SiMe3(NMe2) adsorbed on Si(100)-(2×1), with one Cl on each dimer atom (coverage 0.85 per nm², intact) was studied in r²SCAN+rVV10, where its deformation energy of the surface equals 0.00 eV, its deformation energy of the adsorbate equals 0.00 eV, its interaction energy of the deformed adsorbate and surface equals -0.46 eV and its nonlocal dispersion term of the adsorption energy equals -0.31 eV.
Within r²SCAN + T-matrix and Boltzmann transport, fluorine at the oxygen position (F_O) in wurtzite zinc oxide (space group P63mc) (charge +1, no free-carrier scattering, 1e20 defects/cm³) (remark: this method missed its lab check on dopants that give free carriers; the defect's scattering is probably a little low) is found to have a mean phonon-defect scattering rate (1.5 THz) of 0.60 ns⁻¹, a mean phonon-defect scattering rate (2 THz) of 3.2 ns⁻¹, a mean phonon-defect scattering rate (3 THz) of 32 ns⁻¹ and a mean phonon-defect scattering rate (4 THz) of 26 ns⁻¹.